Calculated properties

Compound; System; Method; Remark; ΔE_ads for the molecularly adsorbed state (negative = stable) [eV]
TiN(111), with a full layer of O in the places of the next N, and H on one O in three, carrying the product of O-H* + Mo(MeCp)(CO)2(NO) → O-Mo(CO)2(NO)* + MeCpH; H2 adsorbed, supercell area of 0.93 nm²; RPBE//r2SCAN+rVV10; not checked against measurements; 0.02
hydroxylated m-HfO2(-111) (2.3 terminal OH/nm², 2.3 bridging OH/nm²); "MoO2Cl2 adsorbed on a full inhibitor layer of (dimethylamino)trimethylsilane (bound by SiMe3(NMe2) + H* → SiC3H9* + C2H7N; 3.1 per nm²), less one molecule per cell,, supercell area of 1.31 nm²"; optB88-vdW//r2SCAN+rVV10; "not checked against measurements; the reference layer relaxed to a lower form"; -1.81
(101) face of α-cristobalite (SiO2) bearing 4.9 NH2 groups per square nanometer; Mo(CO)6 adsorbed, supercell area of 1.63 nm²; rev-vdW-DF2//r2SCAN+rVV10; "not checked against measurements; the slab has a lower form; the surface is metastable, as it has a lower form"; -0.38
bare W(110); "Mo(CO)6 adsorbed on a full inhibitor layer of trimethoxy(phenyl)silane (bound by SiPh(OMe)3 → SiC9H13O3* + ½ H2; 1.3 per nm²), 1.48 nm² cell"; rev-vdW-DF2//r2SCAN+rVV10; not checked against measurements; -0.62
bare Ru(0001); "tris(acetylacetonato)rhodium adsorbed on a full inhibitor layer of aniline (bound by aniline → C6H6N* + ½ H2; 1.9 per nm²), 1.57 nm² cell"; r2SCAN+rVV10; not checked against measurements; -1.03